{"formula": "Fe4BaB4", "sg": "P4_2/n", "xc": "a learned potential, on slabs that it relaxed and DFT didn't", "weighted surface energy ⟨γ⟩ from the Wulff construction (slabs optimised with an ML potential, not with DFT) [J/m^2]": 1.48, "fractional contribution of the dominant facet family to the Wulff surface area, using MLFF-relaxed rather than DFT-relaxed slabs [%]": 53, "Wulff shape flatness (MLIP-relaxed slabs, no DFT relaxation)": 1, "elongation of the Wulff polyhedron based on surface slabs relaxed by a machine-learned force field instead of DFT": 1.59, "equilibrium morphology sphericity (slabs optimised by ML potential, not by DFT)": 0.89}
{"formula": "Sc6Hf4C8Te", "sg": "P2/m", "xc": "r2SCAN meta-GGA", "shear modulus [GPa]": 71, "modulus of elasticity in tension [GPa]": 177}